Formula, Space group, Case, Method, Result
NASICON sodium titanium phosphate, -, positive charge carriers (holes), r2SCAN + spin-orbit coupling, Seebeck coefficient at 300 K (doping 1e+18 per cm³) 596 μV/K; Seebeck coefficient at 300 K (doping 1e+19 per cm³) 398 μV/K; Seebeck coefficient at 300 K (doping 1e+20 per cm³) 207 μV/K; Seebeck coefficient at 300 K (doping 1e+21 per cm³) 60 μV/K
zirconium nitride bromide (ZrNBr), Pmmn, at a temperature of 600 K, r2SCAN+rVV10, frequency below which heat is carried (50%) 114 cm-1; frequency below which heat is carried (90%) 534 cm-1